Simulation summary

When an O vacancy in amorphous InGaZnO4 (cooled at 270 K/ps) (mean over sites) is calculated with DD-PBE0 (remark: a learned potential made the glass; not checked against measurements), the lowest single-hop barrier, charge +2, vacancy moving is 0.68 eV.
We ran r2SCAN+rVV10//rev-vdW-DF2 on the reaction CHCHCHCHCHCO* + O* → CCHCHCHCHCO* + OH* on the Rh(111) surface (remark: the same calculation in rev-vdW-DF2 missed its lab check; the slab's lower magnetic state isn't used) and found that its barrier height from the separately adsorbed reactants is 1.45 eV.
We ran RPBE//rev-vdW-DF2 on Cu–Cl bond cleavage in adsorbed CuCl on Cu(111), leaving Cu* and Cl* (remark: this method puts whole depositions too far uphill) and found that its Δ_rE for separately adsorbed species is 0.13 eV.
When the gas-phase dissociative ionization e⁻ + 2-C5F8 → CF3CCCF2 + CF3⁺ + 2 e⁻ (parent molecule: octafluoro-2-pentyne) is calculated with r2SCAN-D4//ωB97X-D3(BJ), the thermodynamic threshold energy at 0 K is 12.24 eV.
We ran r2SCAN+rVV10 on the reaction Si-H + HF → Si-F + H2 of one molecule with one Si-H bond in Si-rich hydrogenated amorphous silicon nitride (a-SiN:H, 13 at.% H, Si52N56H16 supercell) (at one 1.48 Å bond picked as typical, with the attacked Si bonded to 1 H and 3 N, and the leaving H to 1 Si) (remark: this method missed its lab check on reaction energies; the glass is a bond-switching model) and found that its E_products − E_reactants (free molecule and empty glass as reactants, byproduct removed to the gas phase) is -1.52 eV.
We ran r2SCAN+rVV10 on an O atom (bonded to H and C, and to Hf of the surface; donating an H bond to O) of intact adsorbed acetylacetone (enol) on hydroxylated monoclinic HfO2(-111) surface (2.3 terminal OH/nm², 2.3 bridging OH/nm²) (coverage 0.76 per nm²) (remark: at best metastable, as a reacted form is lower; a bond of the surface opens) and found that its d(O–H) is 0.99 angstrom, its d(O–C) is 1.48 angstrom, its d(O–Hf_surf) is 2.32 angstrom, its d(H···O) of the donated H-bond is 1.73 angstrom and its vertical distance above the highest heavy atom of the adsorbate-free surface is 0.3 angstrom.
When the reaction OH* + aniline → NHPh* + H2O (surface group's replacement) on MgO(111) hydroxylated to 13.1 bridging OH per nm² (0.91 nm² cell) is calculated with r2SCAN+rVV10 (remark: not checked against measurements), the ΔE_ads before reaction (negative if bound) is -0.59 eV.
We ran rev-vdW-DF2 on CH3CH(CH3)CH2C(CH3)CH3(ads) on Ru(0001) (remark: this method missed its lab check) and found that its E_f (vs. CH4(g), H2(g)) is 3.67 eV.
When gaseous AsH(CF3) (name: hydrido(trifluoromethyl)arsenic) is calculated with ωB97M-V without VV10//ωB97X-D3(BJ), the dipole moment is 1.99 D.
When the reaction Si(SiH3)4(g) → Si(SiH3)3* + SiH3* (dissociative adsorption) at the two atoms of one dimer (bare Si and bare Si) on Si(001) 2x1 (rest of the surface covered with Cl) (2.36 nm² cell) is calculated with RPBE//r2SCAN+rVV10 (remark: not checked against measurements), the pre-reaction adsorption energy (negative = energetically favorable) is 0.36 eV and the E(product) − E(separated reactants) is 0.29 eV.
When layered hexagonal phase of AlN with an indium cation fraction of 16.7%, constrained to stay flat (clamped to the wurtzite phase's (0001) plane at +3% biaxial strain, one quasi-random Al40In8N48 cell) is calculated with r2SCAN+rVV10, the effective coordination number of Al is 3.8, the average bond length of Al is 1.891 angstrom, the effective coordination number of In is 4.4, the average bond length of In is 2.109 angstrom, the effective coordination number of N is 3.7 and the average bond length of N is 1.913 angstrom.
We ran a collision-limit estimate on r2SCAN-D4//PBE0-D3(BJ) on the gas-phase reaction In(OAc) → In + OAc (remark: not checked against measurements; spin-orbit coupling is treated only roughly) and found that its log10 of an upper bound on the high-pressure rate constant in s⁻¹ at 200 °C is -27.7, its log10 of an upper bound on the high-pressure rate constant in s⁻¹ at 300 °C is -20.0 and its log10 of an upper bound on the high-pressure rate constant in s⁻¹ at 400 °C is -14.6.
When a F interstitial defect (F_i) in hexagonal GaN (charge -1, C3v symmetry, local vibrational mode: the highest of 4 found about its light atoms, mostly of atoms other than the defect's F) is calculated with r2SCAN meta-GGA (remark: further local modes may be missing), the normalized kinetic energy distribution (KED) weight in the mode for a neighboring N atom 2.30 Å away from the defect's F is 0.37, the fractional contribution to the mode's kinetic energy from the larger contributor of 2 nitrogen atoms 2.31 Å from the defect's fluorine is 0.27, the fractional contribution to the mode's kinetic energy from the smaller contributor of 2 nitrogen atoms 2.31 Å from the defect's fluorine is 0.24 and the proportion of the vibrational mode's kinetic energy localised on the fluorine of the defect is 0.04.
We ran r2SCAN meta-GGA on an O atom (bonded to 2 In and 2 Ga; to 2 In and 1 Ga without the defect; 2.19 Å from the defect) at an O vacancy holding two H (charge +2; as one H on metal and a hydroxyl; the missing O was bonded to 2 Ga and 1 Zn; nearest metals Ga at 1.8 Å, Ga at 1.9 Å, Zn at 2.1 Å, Ga at 2.5 Å and Ga at 3.7 Å) in amorphous indium gallium zinc oxide with an atomic ratio of In:Ga:Zn = 2:1:1 (remark: not checked against measurements; a learned potential made the glass; without the cell's charged background, about 0.2 eV higher per unit of positive charge; with the core hole its sign may differ) and found that its O 1s XPS binding energy shift (initial-state approximation) referenced to the mean of all O sites in the defect-free film is 0.79 eV and its initial-state chemical shift of the O 1s XPS binding energy from the same atom's defect-free value is 1.11 eV.
When the initial uptake of bis(ethylcyclopentadienyl)ruthenium after the inhibitor aniline (100 Pa; a layer with a one-molecule gap in each cell wherever it stays) on bare Ru(0001) versus 4H-SiC(0001), with one H on each top Si atom (precursor at 10 Pa) is calculated with transition-state theory on r2SCAN+rVV10 (no better than guessing on published processes) (remark: this method missed its lab check on sticking probabilities; first steps on ideal surfaces, not a film's selectivity; this approach missed its lab check on selectivity; uptake on H-terminated SiC is rough; uptake on Ru(0001) may be too high), the log10 of the uptake rate on Ru(0001) over that on H-terminated SiC (150 °C) is 38.4, the log10 of the uptake rate on Ru(0001) over that on H-terminated SiC (250 °C) is 31.9 and the log10 of the uptake rate on Ru(0001) over that on H-terminated SiC (350 °C) is 27.5.
We ran r2SCAN-D4//ωB97X-D3(BJ) on the gas-phase dissociative electron attachment e⁻ + In(NCO) → In + NCO⁻ (remark: not checked against measurements) and found that its thermodynamic threshold energy at 0 K is 0.75 eV.
We ran r2SCAN + a Boltzmann size-effect model on Al5Ni2Zr in I4/mmm ((100) top surface, current along [010], single crystal with fully diffuse surfaces) (remark: not checked against measurements; its bulk resistivity comes from a calculation that missed its lab check) and found that its resistivity of a 5 nm wide square wire at 295 K is 34.1 uOhm cm, its resistivity of a 10 nm wide square wire at 295 K is 22.6 uOhm cm and its resistivity of a 20 nm wide square wire at 295 K is 16.7 uOhm cm.
We ran transition-state theory on RPBE//r2SCAN+rVV10 on the etch step (*N)3SiF + HF(g) → (*N)2SiF2 + *NH (HF breaking the Si-N back bond) on NH2/NH-terminated a-Si3N4 (4.3 NH2 nm⁻², 4.3 NH nm⁻²) (at the Si that starts bonded to F at 1.61, N at 1.74, N at 1.74 and N at 1.75 Å, whose 1.75 Å bond breaks, 1.16 nm² cell) (remark: r2SCAN+rVV10 missed its lab check on barriers; its edge-sharing tetrahedra may be unusually reactive; one patch of a glass that a learned potential made; one site of one small amorphous model; the surface is metastable, as it has a lower form) and found that its log10 of the forward rate per vacant site (s⁻¹) from the gas at a reactant partial pressure of 1 Torr and 250 °C is -13.1, its log10 of the forward rate per vacant site (s⁻¹) from the gas at a reactant partial pressure of 1 Torr and 600 °C is -6.9, its decadic logarithm of the barrier-crossing rate constant in s⁻¹ from the adsorbed state at 25 °C is -18.9 and its decadic logarithm of the barrier-crossing rate constant in s⁻¹ from the adsorbed state at 250 °C is -5.6.
We ran r2SCAN meta-GGA on HfRh3 in Pm-3m (remark: not checked against measurements) and found that its ρ₀ × λ, isotropic constant electron mean free path is 7.42 ×10⁻¹⁶ Ω m².
When the reaction HfI4 → HfI3* + I* on bare (100) face of TiN (1.16 nm² cell) is calculated with RPBE//r2SCAN+rVV10 (remark: r2SCAN+rVV10 missed its lab check on barriers), the activation energy from the adsorbed state is 0.95 eV and the transition-state energy relative to the separated reactants is -0.38 eV.
When C on Sn's site in free-standing monolayer 1T-SnS2 is calculated with rev-vdW-DF2 (remark: a lower bound, as the guest's own compounds aren't counted; not checked against measurements), the zero-charge formation energy under tin-rich conditions, with carbon from graphite is 4.18 eV and the zero-charge formation energy under sulfur-rich conditions, with carbon from graphite is 3.07 eV.
When the wet-etch step in which HCl in water breaks the Ge-O bond of the GeO2 cluster model Ge(OH)3-OGeH3 (3 further explicit waters, etchant at 1 mol/L, its parts already together, associative path) is calculated with r2SCAN-D4/SMD//B3LYP-D4 (remark: this method missed its lab check), the Gibbs free energy of activation ΔG‡ at 25 °C for the greatest climb from the reactants or any previously reached minimum is 31.5 kJ/mol and the log₁₀(k_TST/s⁻¹) per bond (25 °C, [preassociated etchant] = 1 M) is 7.3.
When HfCl4 adsorbed on a full inhibitor layer of trimethylamine (bound by NMe3 → C3H8N* + ½ H2; 3.4 per nm²) on bare W(110) (1.48 nm² cell) is calculated with transition-state theory on r2SCAN+rVV10 (remark: not checked against measurements; it binds more strongly between the inhibitors; rates may be too high at low temperature; with estimated vibrations), the Arrhenius activation energy of molecular desorption at 250 °C is 0.40 eV, the lg(A/s⁻¹) for desorption of the undissociated molecule, T = 250 °C is 16.5, the decadic logarithm of the molecular desorption rate constant in s⁻¹ at 150 °C is 11.6 and the decadic logarithm of the molecular desorption rate constant in s⁻¹ at 250 °C is 12.6.
We ran harmonic transition-state theory on r2SCAN+rVV10//rev-vdW-DF2 on the reaction AlClI3* → AlClI2* + I* on Al/Sc-terminated Al3Sc(111) (remark: the same calculation in rev-vdW-DF2 missed its lab check on barriers; further bonds break past the saddle) and found that its log10 of the rate constant of the forward reaction in s⁻¹ at 200 °C is 10.1, its log10 of the rate constant of the forward reaction in s⁻¹ at 300 °C is 10.5, its log10 of the rate constant of the forward reaction in s⁻¹ at 400 °C is 10.8 and its log10(k_rev/s⁻¹) at 300 °C, per site at unit coverages is 2.8.
When a zero-bias MIM junction of FE HfO2(001) (Pca2_1) with V(110) on both sides (8 cation planes thick, bcc V strained to fit the film, abrupt single-domain model, polarization counted from cubic fluorite, at the interface that the polarization points toward) is calculated with r2SCAN+rVV10 (remark: not checked against measurements), the number of contacts from film O to electrode V, normalized by interface area is 19.1 per nm², the closest O(film)···V(electrode) contact is 1.91 angstrom, the average contact length d_avg from oxygen in the film to vanadium in the electrode is 2.10 angstrom, the number of contacts from film Hf to electrode V, normalized by interface area is 34.4 per nm², the closest Hf(film)···V(electrode) contact is 2.61 angstrom and the average contact length d_avg from hafnium in the film to vanadium in the electrode is 3.22 angstrom.
When the gas-phase dissociation SiMe2Cl2 → SiMe2Cl + Cl is calculated with r2SCAN-D4//ωB97X-D3(BJ) (remark: not checked against measurements), the bond dissociation energy at 0 K is 4.82 eV.
When the gas-phase dissociation GeH(CF3)⁻ → GeH⁻ + CF3 is calculated with ωB97M-V//ωB97X-D3(BJ) (remark: not checked against measurements), the E_diss at 0 K is 3.35 eV.
When the etch step (*Ge)(*GeH)(*Si)Si(OH) + HF(g) + HF(g) → (*Ge)(*Si)SiF(OH) + *GeH2 + HF(g) (HF breaking the Si-Ge dimer bond, with a second HF as the proton's relay) on Si0.5Ge0.5(100), with OH on each dimer's Si and H on its Ge, on alternate sides of the row (at the Si that starts bonded to O at 1.66, Si at 2.36, Ge at 2.40 and Ge at 2.46 Å, whose 2.46 Å bond breaks, 1.22 nm² cell) is calculated with r2SCAN+rVV10 (remark: this method missed its lab check on barriers; one random arrangement of the alloy), the activation barrier relative to the adsorbed reactants is 1.31 eV, the transition-state energy relative to the separated reactants is 0.08 eV and the reverse activation barrier with respect to the adsorbed final state is 2.07 eV.
When w-Ga0.75Sc0.25N:Y with Y at 16.7% of cation sites (stress-free, one quasi-random Ga28Sc12Y8N48 cell) is calculated with DFT (PBEsol) (remark: not checked against measurements), the longitudinal sound velocity v_33^D is 6.40 km s⁻¹.
When an Ti_2 cluster adsorbed on the α-cristobalite SiO2(101) surface at a coverage of 4.9 single silanols/nm² (unreacted with the surface) is calculated with DFT (PBEsol) (remark: the same calculation in r2SCAN+rVV10 missed its lab check; may include a change of the surface itself; an atom lies within the surface; rests on an intact structure that is metastable against reacting with the surface; the flat form isn't level), the energy of the heaped or upright form less the flat-lying form is 1.64 eV.
When solid In(C9H11F6N2O)(Me)2 (C9H11F6N2O has SMILES CN(C)CCN=C(C=C([O-])C(F)(F)F)C(F)(F)F) (molecular crystal, space group P21/c, 4 formula units per primitive cell, an ordered model of a disordered crystal) is calculated with r2SCAN+rVV10//rev-vdW-DF2 (remark: the same calculation in rev-vdW-DF2 missed its lab check on differences between like compounds), the magnitude of the static lattice energy (vibrations neglected) is 122.9 kJ/mol and the enthalpy of sublimation at 298 K is 117.0 kJ/mol.
When MoHCp(CO)3 adsorbed on Mo(110) is calculated with rev-vdW-DF2 (remark: some starts fell apart, so it may be short-lived), the minimum Mo-Mo bond length between adsorbate and surface is 2.85 angstrom, the shortest C-Mo distance (adsorbate C, surface Mo) is 2.08 angstrom, the shortest O-Mo distance (adsorbate O, surface Mo) is 2.13 angstrom, the shortest H-Mo distance (adsorbate H, surface Mo) is 1.87 angstrom, the longest Mo-C bond length in the adsorbate is 2.35 angstrom and the longest intra-adsorbate C-C bond length is 1.43 angstrom.